compound  symmetry  case  functional  remark  result
hydroxylated (101) face of α-cristobalite SiO2 with 4.9 OH nm⁻² present as single silanols  -  band of the Hf-O stretch of O bonded to Hf and Zr (mixed with the Zr-O stretch of O bonded to Hf and Zr; one mode per cell) at the reacting site after the step Zr-O-H* + HfCl4 → Zr-O-HfCl3* + HCl (earlier: ZrCl4 binds at O-H and loses Cl as HCl, then H2O replaces the grafted group's Cl with OH, releasing HCl (three times)), 1.6 nm² cell  rev-vdW-DF2  not checked against measurements; the product may have lower forms; less sure, as it couples to atoms that were held  IR band intensity per simulation cell (electric field along the surface normal) 17 km/mol
adsorbed Si2H6 reacting with adsorbed Br to give adsorbed SiH3SiH2 plus adsorbed HBr on the Si-terminated (110) surface of Mo3Si precovered with 7.4 Br per nm²  -  1.35 nm² cell  harmonic transition-state theory on RPBE//rev-vdW-DF2  the layer rearranges into a higher form than its reference, and a lower one may exist; the barrier may be too low, as DFT didn't follow the whole path  log10 of the forward rate constant in site⁻¹ s⁻¹ at 200 °C and unit coverages -10.4; log10 of the forward rate constant in site⁻¹ s⁻¹ at 300 °C and unit coverages -6.6; log10 of the forward rate constant in site⁻¹ s⁻¹ at 400 °C and unit coverages -4.0
alpha-Al2O3  R-3c  Ca on Al's site next to Y on Al's site, charge 0, spin 1/2, about C1 symmetry, nucleus: Ca with 6 O at 2.04 to 2.47 Å, part of the defect, 2.47 Å from the atom with the most spin  r2SCAN on HSE06 geometries  -  calcium-43 NQCC -5.90 MHz; local spin population from Voronoi analysis -0.002 electrons
β-gallium oxide  -  indium–vacancy complex (In_Ga–V_Ga), charge -2, spin 1/2, on the Ga site with 4 O at a mean 1.84 Å and the Ga site with 6 O at a mean 2.00 Å, about Cs symmetry, nucleus: Ga with 6 O at 1.91 to 2.11 Å, 1.97 Å from the atom with the most spin, mean of 2 alike  DD-PBE0 on HSE06 geometries  the isotropic part lacks core polarization  Fermi contact term for ⁶⁹Ga -84.4 MHz; dipolar hyperfine coupling T(⁶⁹Ga) (A∥ = A_iso + 2T) -0.69 MHz
Ruddlesden-Popper Sr5Ti4O13 with 2 Al for Ti and 1 O vacancy in 2 formula units  -  lowest arrangement found, stress-free, space group C2, the ideal Ruddlesden-Popper cell's axes a ≤ b  r2SCAN+rVV10  not checked against measurements; includes local shifts around the defects  polar displacement parallel to a averaged over titanium sites 0.000 Å; site-averaged Ti polar displacement δb 0.000 Å; c component of the average Ti polar displacement 0.033 Å
Si2N2O  Cmc21  Mn on Si's site, charge -1, spin 2, about C1 symmetry, nucleus: Si with 1 O at 1.64 Å and 3 N at 1.67 to 1.74 Å, 3.13 Å from the atom with the most spin  HSE06 hybrid DFT  the isotropic part lacks core polarization  weakest principal silicon-29 hyperfine coupling -3.95 MHz; median-magnitude eigenvalue of A(²⁹Si) -4.43 MHz; ²⁹Si principal hyperfine coupling constant of largest magnitude -5.79 MHz
zero-bias junction of FE HfO2(001) (Pca2_1) with Ti-terminated TiN(111) on both sides  -  8 cation planes thick, rock-salt TiN strained to fit the film, abrupt single-domain model, polarization counted from cubic fluorite, with 1/2 O removed and 1/2 N added for each outermost cation at its top interface, at the top electrode  RPBE on r2SCAN+rVV10 geometries  the same calculation in r2SCAN+rVV10 missed its lab check; a band edge is near the Fermi level in r2SCAN+rVV10, so carriers may spill into the film; electrons in the film probably pin an interface's barrier; includes any change in the interface's bonding  change in the interfacial barrier EC − EF on ferroelectric switching (P away from minus toward the electrode) 1.19 eV
amorphous In-Ga-Zn-O (In:Ga:Zn = 2:1:3)  -  Zn atom (neighbours O at 1.93, 1.94, 1.98 and 2.43 Å; nearest metal Zn at 2.92 Å; 3.85 Å from the defect) at an O vacancy (charge +2; the missing O was bonded to 3 In and 1 Zn; nearest metals Zn at 2.1 Å, In at 2.2 Å, In at 2.4 Å, In at 2.6 Å and In at 3.5 Å)  r2SCAN meta-GGA  not checked against measurements; a learned potential made the glass; includes a lasting rearrangement of the glass; without the cell's charged background, about 0.2 eV higher per unit of positive charge; with the core hole its sign may differ  Zn 1s binding energy shift in the initial-state approximation, relative to the Zn mean in the pristine film 0.48 eV; Zn 1s binding energy shift in the initial-state approximation, relative to the same atom without the defect 0.55 eV